formula, symmetry, method, result
Sr2PdAu4Ga3, P-4m2, r2SCAN meta-GGA, "electrons per atom (filled shells, Ga 4p) 2.5; band centre from the Fermi level (filled shells, Ga 4p) -3.02 eV"
tetragonal ScNiPdSi₃, No. 139, r2SCAN meta-GGA, "electrons per atom (filled shells, Si 3p) 2.9; band centre from the Fermi level (filled shells, Si 3p) -3.98 eV"
monoclinic Rb₂Hg₂PdBr₂Cl₆, No. 12, r2SCAN+rVV10, "electrons per atom (filled shells, Br 4p) 5.5; band centre from the valence band top (filled shells, Br 4p) -2.11 eV; electrons per atom (filled shells, Cl 3p) 5.5; band centre from the valence band top (filled shells, Cl 3p) -2.36 eV"
orthorhombic Ca₄Ni₄Si₃, No. 63, r2SCAN meta-GGA, "electrons per atom (filled shells, Ni 3d) 9.0; band centre from the Fermi level (filled shells, Ni 3d) -2.00 eV; electrons per atom (filled shells, Si 3p) 3.7; band centre from the Fermi level (filled shells, Si 3p) -2.81 eV"
C8H18Cu2I2N2, P21/c, r2SCAN+rVV10, "electrons per atom (filled shells, N 2p) 3.2; band centre from the valence band top (filled shells, N 2p) -6.07 eV; electrons per atom (filled shells, H 1s) 0.7; band centre from the valence band top (filled shells, H 1s) -6.25 eV; electrons per atom (filled shells, Cu 3d) 9.8; band centre from the valence band top (filled shells, Cu 3d) -1.52 eV"
tetragonal Sc₃ZrGa₁₂, No. 123, r2SCAN meta-GGA, "electrons per atom (filled shells, Sc 3d) 2.1; band centre from the Fermi level (filled shells, Sc 3d) -2.35 eV; electrons per atom (filled shells, Zr 4d) 3.3; band centre from the Fermi level (filled shells, Zr 4d) -2.80 eV; electrons per atom (filled shells, Ga 4s) 1.1; band centre from the Fermi level (filled shells, Ga 4s) -6.54 eV"
CaScAg4, Cmmm, r2SCAN meta-GGA, "electrons per atom (filled shells, Sc 3d) 1.9; band centre from the Fermi level (filled shells, Sc 3d) -1.56 eV; electrons per atom (filled shells, Ag 4d) 9.8; band centre from the Fermi level (filled shells, Ag 4d) -4.98 eV"
rhombohedral SrMgPd₄Sb₂, No. 166, r2SCAN meta-GGA, "electrons per atom (filled shells, Pd 4d) 9.5; band centre from the Fermi level (filled shells, Pd 4d) -3.05 eV; electrons per atom (filled shells, Sb 5s) 1.6; band centre from the Fermi level (filled shells, Sb 5s) -9.94 eV; electrons per atom (filled shells, Sb 5p) 3.8; band centre from the Fermi level (filled shells, Sb 5p) -3.47 eV"